Simulation summary

Compound  Case  Method  Remark  W 4f7/2 core-electron binding energy (CEBE) from the Fermi level, with one-line calibration to experiment [eV]  W 4f core-level shift (CLS) referenced to the mean binding energy within the electrode in the absence of the defect [eV]  Initial-state component of the W 4f binding-energy shift, referenced to the average peak position inside the electrode in the defect-free structure [eV]  Final-state contribution to the W 4f core-level shift relative to the mean line inside the electrode without the defect [eV]
W(110)/monoclinic HfO$_2$(010)/W(110) with an excess of 5.6 O atoms nm⁻²  W atom (bonded to 1 O at 2.04 Å and 10 W at 2.71 to 3.18 Å; bonded to the added O; 4.4 Å into the electrode from the electrode's other outer plane) at interstitial O (3.5 Å into the electrode from the electrode's outer plane) in a stack  PBEsol ΔSCF on r2SCAN geometries  atoms' shifts narrowly missed their lab check; one small model of the interface  31.34  0.20  0.29  -0.09